First-principles data

Crystal; Space group; System; Functional; Formation energy per atom [eV per atom]
ruthenium zirconium germanide Ru₂ZrGe; No. 225; -; r²SCAN; -0.66
lithium yttrium carbide LiY₃C; No. 221; -; r²SCAN; -0.14
Bi₅Sb₃S₁₂; No. 146; -; r²SCAN+rVV10; -0.29
Sm2IrO6; I41/a; -; r²SCAN; -2.39
CoFe2Te3; Imm2; -; r²SCAN; 0.04
potassium copper magnesium fluoride K₃Cu₂MgF₉; No. 125; -; r²SCAN; -2.78
zinc gallium oxide ZnGa₁₂O₁₉; No. 148; -; r²SCAN; -2.04
Rb₇Na₃Er₄(IO₃)F₂₁; No. 146; -; r²SCAN+rVV10; -3.39
CuSi2; Fm-3m; no spin; r²SCAN; 0.25
neodymium titanium tantalum oxide NdTiTaO₆; No. 149; -; r²SCANh; -3.45
Pd-Ag-Zn compound Pd₄Ag₃Zn; No. 166; -; GGA-PBEsol; -0.16
Rb₃Ca₂VMo₂O₁₂; No. 15; -; r²SCAN; -2.60
Sr₈HO₇; No. 225; -; r²SCAN+rVV10; -2.65
Zr-Os-Ir compound Zr₆Os₂Ir; No. 139; -; r²SCAN; -0.47
CAsOF7; P-1; -; rev-vdW-DF2; -1.90
magnesium hafnium tungsten oxide MgHfWO₆; No. 146; -; r²SCAN; -2.94